Simulation summary

Task: estimate the DFT (LDA) result for the antipolar Pbca phase of ZrO2 with Ca and Nb substituted on 3.12% and 6.25% of the cation sites, respectively (stress-free, one quasi-random Zr29Nb2CaO64 cell) (remark: not checked against measurements).
Answer: energy relative to the polar orthorhombic Pca2_1 phase -13.7 meV per formula unit

Task: estimate the DFT (r2SCAN) result for t-phase ZrO2 (P42/nmc) doped with 12.5% Al on the cation sublattice and charge-balanced by 3.12% O-site vacancies, with neighbouring-site clustering of the dopants (stress-free, Zr28Al4O62 cell) (remark: the same calculation in r2SCAN+rVV10 missed its lab check).
Answer: energy relative to the polar orthorhombic Pca2_1 phase -10.3 meV per formula unit

Q: What does HSE06 on r2SCAN+rVV10 geometries give for antipolar orthorhombic (Pbca) HfO2 with La on 12.5% of the cation sites and compensating vacancies on 3.12% of the O sites, with the dopants filling adjacent cation planes in turn, normal to the polar phase's a axis (stress-free, Hf28La4O62 cell) (remark: not checked against measurements)?
A: The energy relative to the polar orthorhombic Pca2_1 phase is -17.8 meV per formula unit.

Task: estimate the DFT (PBEsol) result for Li-doped monoclinic Hf0.5Zr0.5O2 (P21/c) with Li on 6.25% of cation sites and charge-compensating vacancies on 4.69% of O sites (stress-free, one quasi-random Hf15Zr15Li2O61 cell) (remark: not checked against measurements; the polar phase is strongly distorted).
Answer: energy relative to the polar orthorhombic Pca2_1 phase -45.3 meV per formula unit

Q: What does r2SCAN+rVV10 give for terbium-doped tetragonal Hf0.5Zr0.5O2 (space group P42/nmc) with Tb on 12.5% of its cation sites and compensating vacancies on 3.12% of its O sites (stress-free, one quasi-random Hf14Zr14Tb4O62 cell) (remark: this method missed its lab check; the tetragonal cell is distorted, and is tetragonal only on average; nearer to cubic than to tetragonal)?
A: The energy relative to the polar orthorhombic Pca2_1 phase is -25.6 meV per formula unit.

Task: estimate the HSE06 on r2SCAN+rVV10 geometries result for Ga/V co-doped tetragonal ZrO2 (P42/nmc) with 3.12% Ga and 3.12% V on the cation sites (stress-free, one quasi-random Zr30GaVO64 cell) (remark: the same calculation in r2SCAN+rVV10 missed its lab check).
Answer: energy relative to the polar orthorhombic Pca2_1 phase -4.3 meV per formula unit

Q: What does DFT (r2SCAN) give for La-doped monoclinic Hf0.75Zr0.25O2 (P21/c) with La on 6.25% of cation sites and charge-compensating vacancies on 1.56% of O sites (stress-free, one quasi-random Hf23Zr7La2O63 cell) (remark: not checked against measurements)?
A: The energy relative to the polar orthorhombic Pca2_1 phase is -28.9 meV per formula unit.

Task: estimate the HSE06 on r2SCAN+rVV10 geometries result for the tetragonal (P42/nmc) phase of Hf0.5Zr0.5O2 with cation-site Y on 3.12% of cation sites and anion-site F on 1.56% of anion sites (stress-free, one quasi-random Zr16Hf15YO63F cell) (remark: the same calculation in r2SCAN+rVV10 missed its lab check).
Answer: energy relative to the polar orthorhombic Pca2_1 phase 53.4 meV per formula unit

Q: What does DFT (r2SCAN) give for non-polar orthorhombic (Pbcn) HfO2 with Ba on 6.25% of the cation sites and Ta on 12.5% of the cation sites (stress-free, one quasi-random Hf26Ta4Ba2O64 cell) (remark: not checked against measurements)?
A: The energy relative to the polar orthorhombic Pca2_1 phase is -48.6 meV per formula unit.

Task: estimate the HSE06 on r2SCAN+rVV10 geometries result for tetragonal (P42/nmc) ZrO2 with La on 12.5% of the cation sites and W on 6.25% of the cation sites (stress-free, one quasi-random Zr26La4W2O64 cell) (remark: the same calculation in r2SCAN+rVV10 missed its lab check; the tetragonal cell is distorted, and is tetragonal only on average).
Answer: energy relative to the polar orthorhombic Pca2_1 phase -34.2 meV per formula unit